{"formula": "Al₂GaIn₃P₆", "sg": "#156", "case": "shear strain of +2.25% between the [112̄0] and [0001] directions", "xc": "GFN1-xTB (tight binding)", "strain energy [meV/atom]": 1.015, "shear stress σ_s [GPa]": 0.601}
{"formula": "SiO2", "sg": "P6222", "case": "-2.25% uniaxial strain along [0001]", "xc": "GGA-PBE", "strain energy [meV/atom]": 2.152, "σ (uniaxial, tension positive) [GPa]": -2.135}
{"formula": "wurtzite beryllium telluride", "case": "-2.25% (0001) biaxial strain, out-of-plane dimension fixed", "xc": "GGA-PBEsol", "strain energy [meV/atom]": 11.35, "mean in-plane stress σ_∥ (positive = tensile) [GPa]": -3.861}
{"formula": "CuCo2GaO4", "sg": "C2/m", "case": "+2.4% biaxial strain in the (100) plane", "xc": "PET-MAD-S 1.6 (machine-learned potential)", "strain energy [meV/atom]": 12.53, "mean in-plane stress σ_∥ (positive = tensile) [GPa]": 7.824}
{"formula": "ordered Si₀.₅Ge₀.₅", "sg": "#166", "case": "+3% (101̄0) biaxial strain, out-of-plane dimension fixed", "xc": "Tersoff (force field)", "strain energy [meV/atom]": 23.68, "mean in-plane stress σ_∥ (positive = tensile) [GPa]": 5.571}
{"formula": "ordered Mg₀.₅Cd₀.₅SnO₃", "sg": "#146", "case": "biaxially strained by +1% in the (0001) plane", "xc": "SevenNet-0+D3(BJ) (machine-learned potential)", "strain energy [meV/atom]": 2.175, "mean in-plane stress σ_∥ (positive = tensile) [GPa]": 2.818}
{"formula": "4H-carborundum", "case": "biaxially strained by +4.5% in the (0001) plane", "xc": "MACE-MPA-0 (machine-learned potential)", "strain energy [meV/atom]": 71.07, "mean in-plane stress σ_∥ (positive = tensile) [GPa]": 21.67}
{"formula": "NiAs-type baria", "case": "biaxially strained by -0.5% in the (0001) plane", "xc": "PBE+SOC", "strain energy [meV/atom]": 0.528, "mean in-plane stress σ_∥ (positive = tensile) [GPa]": -0.820}